[HSE06] Si2Se3S (space group C2, No. 5) (remark: doubtful: it includes the strain energy of another functional's geometry): energy of mixing from SiS2 and SiSe2 in the I-42d structure = 5.066 meV/atom
[LAK] Si2SeS3 (space group C2, No. 5) (remark: doubtful: it includes the strain energy of another functional's geometry): energy of mixing from SiS2 and SiSe2 in the I-42d structure = 6.808 meV/atom